{"compound": "YPt₂TlP₂", "space_group": "P-3m1", "system": "face: (0 0 1)", "method": "r2SCAN meta-GGA", "share of the equilibrium shape on {0001} [%]": 58}
{"compound": "Eu₂H₂S", "space_group": "P-3m1", "method": "r2SCAN meta-GGA", "share of the equilibrium shape on {0001} [%]": 16}
{"compound": "GdGaAl", "space_group": "P-6m2", "system": "face: (0 0 1)", "method": "r2SCAN meta-GGA", "share of the equilibrium shape on {0001} [%]": 2}